Calculated properties

Compound & Space group & System & Theory & Remark & Result \\
\hline
ordered Ta$_{0.5}$Nb$_{0.5}$Se$_{4}$ & P422 & under biaxial strain of +2.4% in the (001) plane & PET-OMAD-S (machine-learned potential) & - & volume per atom 23 A^3/atom \\
ordered Hf$_{0.25}$Ti$_{0.75}$Si & Pm & under biaxial strain of -1.5% in the (001) plane & PET-MAD-S 1.6 (machine-learned potential) & - & strain energy per atom 6.213 meV per atom; average in-plane stress (tensile positive) -4.406 GPa \\
Ba2TiMoO6 & P4/mmm & -1.5% biaxial strain in the (001) plane, other dimensions held & DFT-PBE & - & electronic density of states near the Fermi level (within about 0.2 eV) 0.242 states/eV per atom; strain energy per atom 8.448 meV per atom; average in-plane stress (tensile positive) -6.710 GPa \\
ZnSnO$_{2}$ & Imma & - & DFT-r2SCAN & - & length of lattice vector a 5.446 angstrom; b lattice parameter 5.534 angstrom; lattice parameter c 9.162 angstrom; density 5.197 g/cm³; nearest-neighbor distance averaged over all atoms 2.055 angstrom; minimum first-shell distance around Sn 2.216 angstrom \\
SrSnSe2 & Fd-3m & - & DFT-PBE & - & volume per atom 30 A^3/atom \\
Y$_{3}$Sc$_{4}$N$_{7}$ & C2/m & - & DFT-PBEsol & - & volume per atom 13 A^3/atom \\
2H-tin disulfide & - & under biaxial strain of -1% in the (0001) plane & PBE+D3(BJ) & - & strain energy per atom 2.224 meV per atom; average in-plane stress (tensile positive) -1.517 GPa \\
molybdenum ditelluride & - & ultrathin sheet, ε$_{biax}$ = +0.5% in plane & MACE-MPA-0 (machine-learned potential) & - & strain energy per atom 0.721 meV per atom; mean in-plane stress (σ$_{xx}$ + σ$_{yy}$)/2 (negative in compression) 0.636 N/m \\
zinc-blende AlAs & F-43m & -1% biaxial strain in the (001) plane & PET-OMat-S (machine-learned potential) & - & minimum optical phonon frequency ω$_{min}$ at the Γ point (imaginary modes negative) 350.9 1/cm \\
Ta$_{3}$Fe$_{2}$NiC & Fd$\bar{3}$m & - & DFT-PBE & - & calculated gap between occupied and unoccupied bands at the sampled k-points (may overestimate the band gap, reported as 0 below 0.1 eV) 0.00 eV \\
melilite-type Ba$_{2}$MgGe$_{2}$O$_{7}$ & - & - & DFT-PBEsol & - & orientationally averaged effective hole mass (harmonic average) 6.425 m_e \\
cubic barium stannate & - & under uniaxial strain of -1% in the [001] direction & DFT-r2SCAN & doubtful & orientationally averaged effective hole mass (harmonic average) 1.029 m_e \\